- slab model of the monoclinic ZrO2 (-111) surface (P21/c, free-standing, 2 cation layers), per face and per 44 Å² cell: 4 O exchanged, each for 2 F: r²SCAN+rVV10 (remark: not checked against measurements; it may have no barrier to the lower form; only metastable) cation layer 1 effective coordination number (layers numbered from the higher-vacuum-level side) 6.7, cation layer 2 effective coordination number (layers numbered from the higher-vacuum-level side) 6.6
- a free-standing (111) film of 5 cation layers cut from polar orthorhombic (Pca21) HfO2, polar axis c, at -1.5% biaxial strain, with 1 × (OH⁻ added on the positive face and H⁺ added on the negative face) per 44 Å² cell: r²SCAN+rVV10 (remark: not checked against measurements) effective coordination number (ECoN) of cation layer 1 from the positive polar face 6.1, effective coordination number (ECoN) of cation layer 2 from the positive polar face 6.8, effective coordination number (ECoN) of cation layer 3 from the positive polar face 6.8, effective coordination number (ECoN) of cation layer 4 from the positive polar face 6.8, effective coordination number (ECoN) of cation layer 5 from the positive polar face 5.9
- a free-standing (-111) film of 5 cation layers cut from monoclinic (P21/c) Hf0.5Zr0.5O2, Hf and Zr in alternate planes, at +1.5% biaxial strain, bare: r²SCAN+rVV10 (remark: not checked against measurements) effective coordination number (ECN) in cation layer 1 from the surface, top and bottom averaged 5.7, effective coordination number (ECN) in cation layer 2 from the surface, top and bottom averaged 6.7, effective coordination number (ECN) in cation layer 3 from the surface, top and bottom averaged 6.7